First-principles data

GGA-PBE run on Ni2Sr (space group Fd-3m) finished: theoretical density = 6.62 g/cm³, energy above the convex hull of competing phases = 38 meV/atom, cohesive energy = 3.70 eV atom⁻¹, density of states at the Fermi level = 1.01 per eV per atom
band alignment in G0W0 (on r2SCAN's bands) run on PdPbO4 (1 0 0) (space group P2/c) finished: G0W0 ionization potential = 8.45 eV, EA (G0W0, most stable surface) = 6.21 eV
r²SCAN run on Tc2AcC2 (space group Fddd) finished: formation energy = -0.10 eV atom⁻¹
PBEsol run on Si: silicon with 1 H added and 2 Si removed, in charge state −1, structure 51ef01 finished: ΔE vs. initial structure = -1.20 eV